Calculated properties

*RuO(C₆H₆) → *Ru(C₆H₆) + *O over Ru(101̄1) | non-spin-polarized r2SCAN+rVV10//rev-vdW-DF2 in VASP (remark: the same calculation in rev-vdW-DF2 missed its lab check; these minima needn't be the lowest) | forward barrier height from the neighbouring reactant-side minimum to the transition state: 0.381 eV | reverse E_a from the product-side minimum next to the TS: 0.185 eV
CCHCHCHCC* + O* → CCCHCHCC* + OH* step on the (321) surface of Mo | non-spin-polarized r2SCAN+rVV10//rev-vdW-DF2 (remark: the same calculation in rev-vdW-DF2 missed its lab check; these minima needn't be the lowest) | forward barrier height from the neighbouring reactant-side minimum to the transition state: 1.301 eV | reverse E_a from the product-side minimum next to the TS: 0.376 eV